{"formula": "W2NiIr", "sg": "#25", "xc": "r2SCAN", "colour CIELAB (L*)": 78, "colour CIELAB (a*)": 0.00, "colour CIELAB (b*)": 1, "colour CIELAB (C*)": 1}
{"formula": "ScZn12", "sg": "#139", "xc": "r2SCAN", "colour CIELAB (L*)": 84, "colour CIELAB (a*)": -2, "colour CIELAB (b*)": -4, "colour CIELAB (C*)": 5}
{"formula": "Mg2Ni5ZnB2", "sg": "P4/mbm", "xc": "r2SCAN", "colour CIELAB (L*)": 81, "colour CIELAB (a*)": -4, "colour CIELAB (b*)": 9, "colour CIELAB (C*)": 10}
{"formula": "Nb4Al2CN", "sg": "#164", "xc": "r2SCAN", "colour CIELAB (L*)": 75, "colour CIELAB (a*)": 3, "colour CIELAB (b*)": 2, "colour CIELAB (C*)": 3}
{"formula": "Y3Mg3Rh2Cu", "sg": "P-62m", "xc": "r2SCAN", "colour CIELAB (L*)": 82, "colour CIELAB (a*)": -1, "colour CIELAB (b*)": 2, "colour CIELAB (C*)": 2}
{"formula": "Sn3S", "sg": "#25", "xc": "r²SCAN+rVV10", "colour CIELAB (L*)": 80, "colour CIELAB (a*)": 1, "colour CIELAB (b*)": -2, "colour CIELAB (C*)": 2}
{"formula": "CaRh4Si2", "sg": "#136", "xc": "r2SCAN", "colour CIELAB (L*)": 81, "colour CIELAB (a*)": -1, "colour CIELAB (b*)": -3, "colour CIELAB (C*)": 3}
{"formula": "Nb3As", "sg": "P42/n", "xc": "r2SCAN", "colour CIELAB (L*)": 80, "colour CIELAB (a*)": 0.00, "colour CIELAB (b*)": 2, "colour CIELAB (C*)": 2}
{"formula": "TiPt14Cu", "sg": "#123", "xc": "r2SCAN", "colour CIELAB (L*)": 89, "colour CIELAB (a*)": 0.00, "colour CIELAB (b*)": 3, "colour CIELAB (C*)": 3}
{"formula": "CrFe2Co", "sg": "#123", "xc": "r2SCAN", "colour CIELAB (L*)": 84, "colour CIELAB (a*)": -2, "colour CIELAB (b*)": 1, "colour CIELAB (C*)": 3}
{"formula": "La2CuGe3", "sg": "#187", "xc": "r2SCAN", "colour CIELAB (L*)": 78, "colour CIELAB (a*)": 3, "colour CIELAB (b*)": 4, "colour CIELAB (C*)": 5}
{"formula": "ordered BaMg0.2Zn0.8", "sg": "#123", "xc": "r2SCAN", "colour CIELAB (L*)": 81, "colour CIELAB (a*)": -6, "colour CIELAB (b*)": -2, "colour CIELAB (C*)": 6}
{"formula": "Zr6CN", "sg": "#163", "xc": "r2SCAN", "colour CIELAB (L*)": 78, "colour CIELAB (a*)": -3, "colour CIELAB (b*)": 7, "colour CIELAB (C*)": 8}
{"formula": "YMgAgAu", "sg": "#216", "xc": "r2SCAN", "colour CIELAB (L*)": 79, "colour CIELAB (a*)": 11, "colour CIELAB (b*)": 25, "colour CIELAB (C*)": 28}
{"formula": "Ni3CoS4", "sg": "#215", "xc": "r2SCAN", "colour CIELAB (L*)": 73, "colour CIELAB (a*)": 1, "colour CIELAB (b*)": 7, "colour CIELAB (C*)": 7}
{"formula": "Sc6Ni2Pd", "sg": "Immm", "xc": "r2SCAN", "colour CIELAB (L*)": 78, "colour CIELAB (a*)": 1, "colour CIELAB (b*)": 4, "colour CIELAB (C*)": 5}
{"formula": "CaPtInSn", "sg": "C2/m", "xc": "r2SCAN", "colour CIELAB (L*)": 77, "colour CIELAB (a*)": 1, "colour CIELAB (b*)": -3, "colour CIELAB (C*)": 4}
{"formula": "CsCl-type YSb", "sg": "#221", "xc": "r²SCAN+rVV10", "colour CIELAB (L*)": 68, "colour CIELAB (a*)": -4, "colour CIELAB (b*)": -5, "colour CIELAB (C*)": 6}
{"formula": "Ag2SF", "sg": "Imma", "xc": "r2SCAN", "colour CIELAB (L*)": 63, "colour CIELAB (a*)": 10, "colour CIELAB (b*)": 25, "colour CIELAB (C*)": 27}
{"formula": "BaIrPdIn2", "sg": "P4/nmm", "xc": "r2SCAN", "colour CIELAB (L*)": 81, "colour CIELAB (a*)": -1, "colour CIELAB (b*)": 6, "colour CIELAB (C*)": 6}
{"formula": "NbNiPd", "sg": "#59", "xc": "r2SCAN", "colour CIELAB (L*)": 79, "colour CIELAB (a*)": 1, "colour CIELAB (b*)": 0.00, "colour CIELAB (C*)": 1}
{"formula": "Ca2IrPt3Al4", "sg": "#115", "xc": "r2SCAN", "colour CIELAB (L*)": 82, "colour CIELAB (a*)": 1, "colour CIELAB (b*)": 2, "colour CIELAB (C*)": 2}
{"formula": "Hf5ZnBi3", "sg": "#193", "xc": "r2SCAN", "colour CIELAB (L*)": 78, "colour CIELAB (a*)": 1, "colour CIELAB (b*)": 8, "colour CIELAB (C*)": 8}
{"formula": "W4Cr", "sg": "#87", "xc": "r2SCAN", "colour CIELAB (L*)": 80, "colour CIELAB (a*)": 1, "colour CIELAB (b*)": 1, "colour CIELAB (C*)": 2}
{"formula": "Hf5NbIn2", "sg": "#139", "xc": "r2SCAN", "colour CIELAB (L*)": 79, "colour CIELAB (a*)": 2, "colour CIELAB (b*)": 5, "colour CIELAB (C*)": 5}
{"formula": "TiRhPtGa", "sg": "#119", "xc": "r2SCAN", "colour CIELAB (L*)": 78, "colour CIELAB (a*)": -1, "colour CIELAB (b*)": 0.00, "colour CIELAB (C*)": 1}
{"formula": "La2Cu5Au5", "sg": "#47", "xc": "r2SCAN", "colour CIELAB (L*)": 76, "colour CIELAB (a*)": 1, "colour CIELAB (b*)": 3, "colour CIELAB (C*)": 4}
{"formula": "MgRhZn", "sg": "#38", "xc": "r2SCAN", "colour CIELAB (L*)": 79, "colour CIELAB (a*)": 1, "colour CIELAB (b*)": 6, "colour CIELAB (C*)": 6}
{"formula": "Y3MgIn2", "sg": "P4/mmm", "xc": "r2SCAN", "colour CIELAB (L*)": 81, "colour CIELAB (a*)": 2, "colour CIELAB (b*)": 0.00, "colour CIELAB (C*)": 2}
{"formula": "Sr2Al2Si", "sg": "C2/m", "xc": "r2SCAN", "colour CIELAB (L*)": 73, "colour CIELAB (a*)": -2, "colour CIELAB (b*)": 4, "colour CIELAB (C*)": 5}
{"formula": "Y3Ag2In9", "sg": "#71", "xc": "r2SCAN", "colour CIELAB (L*)": 82, "colour CIELAB (a*)": 2, "colour CIELAB (b*)": -2, "colour CIELAB (C*)": 3}
{"formula": "TaTc", "sg": "#221", "xc": "r2SCAN", "colour CIELAB (L*)": 83, "colour CIELAB (a*)": -3, "colour CIELAB (b*)": 4, "colour CIELAB (C*)": 6}